Calculated properties

Within PBEsol, SrPdO2 (P4/mmm) (-1% biaxial strain in the (100) plane) is found to have a volume of 13.7 Å^3/atom.
Within PBEsol, Ga4PAs2Sb (Cm) is found to have a volume of 23.4 Å^3/atom.
Within PET-OMat-S (machine-learned potential), IrO2 (P42/mnm) (-1.5% uniaxial deformation along [001]) is found to have a strain energy of 3.026 meV per atom and a longitudinal stress in uniaxial tension (+) or compression (−) of -6.039 GPa.
Within PBEsol, Al2PAs (R3m) (+2.25% biaxial strain in (11-20), no Poisson relaxation) is found to have a lowest optical phonon frequency at Γ (imaginary shown as negative) of 90.64 1/cm.